Calculated properties

formula; space group; case; method; remark; oxygen-17 quadrupole coupling constant (QCC) [MHz]; ∫(ρ↑ − ρ↓) dV over the atom's Voronoi cell [electrons]
monoclinic HfO2; P21/c; S on O's site next to Sn on Hf's site, charge -1, spin 1/2, on the O site with 3 Hf at a mean 2.08 Å, about C1 symmetry, nucleus: O with 3 Hf at 2.11 to 2.19 Å, 2.46 Å from the atom with the most spin; r²SCAN on HSE06 geometries; this charge is never the stable one; -0.71; 0.042